Simulation summary

monoclinic AcO$_4$V (P2$_1$/c)
functional: r2SCAN+U
calculated density: 6.34 g/cm^3
energy relative to competing phases: -266 meV atom⁻¹

monoclinic As$_3$ClMn$_2$O$_6$ (P2/c)
functional: r2SCAN+U+rVV10
calculated density: 4.12 g/cm^3
energy relative to competing phases: -15 meV atom⁻¹

orthorhombic BaGd$_2$MgO$_5$ (Immm)
functional: r2SCAN
calculated density: 7.24 g/cm^3
energy relative to competing phases: 10 meV atom⁻¹
cohesive energy: 6.24 eV per atom

sillimanite (Al2SiO5) (Pnma)
functional: r2SCAN
calculated density: 3.24 g/cm^3
energy relative to competing phases: -1 meV atom⁻¹
cohesive energy: 6.46 eV per atom
observed: density 3.247 g/cm³ (sillimanite, theoretical density)

CuMnTe4 (P21/c)
functional: r2SCAN+rVV10
calculated density: 6.86 g/cm^3
energy relative to competing phases: 21 meV atom⁻¹
cohesive energy: 3.14 eV per atom
total density of states (TDOS) at E$_F$: 0.33 per eV per atom

tetragonal AgAu$_4$ (I4/m)
functional: r2SCAN+rVV10
calculated density: 17.34 g/cm^3
energy relative to competing phases: 3 meV atom⁻¹
cohesive energy: 3.73 eV per atom
total density of states (TDOS) at E$_F$: 0.25 per eV per atom

tetragonal Hg$_2$In$_2$Na (I4/mmm)
functional: r2SCAN+rVV10
calculated density: 8.27 g/cm^3
energy relative to competing phases: 57 meV atom⁻¹
cohesive energy: 1.70 eV per atom
total density of states (TDOS) at E$_F$: 0.42 per eV per atom

orthorhombic Pr$_4$Pt$_3$Te (Cmcm)
functional: r2SCAN
calculated density: 9.88 g/cm^3
energy relative to competing phases: 51 meV atom⁻¹
total density of states (TDOS) at E$_F$: 0.66 per eV per atom

Ba2Ni (C2/m)
functional: r2SCAN
calculated density: 4.10 g/cm^3
cohesive energy: 2.89 eV per atom
total density of states (TDOS) at E$_F$: 0.74 per eV per atom

MgAgAs-type GePtTi
functional: r2SCAN
calculated density: 9.96 g/cm^3
energy relative to competing phases: -232 meV atom⁻¹
cohesive energy: 5.72 eV per atom

monoclinic GeS$_5$Sc$_5$ (C2/m)
functional: r2SCAN+rVV10
calculated density: 3.52 g/cm^3
energy relative to competing phases: 11 meV atom⁻¹
cohesive energy: 5.69 eV per atom
total density of states (TDOS) at E$_F$: 0.20 per eV per atom

Mg2Ag30O (P4/mmm), no spin
functional: r2SCAN
calculated density: 9.69 g/cm^3
cohesive energy: 2.89 eV per atom
total density of states (TDOS) at E$_F$: 0.238 per eV per atom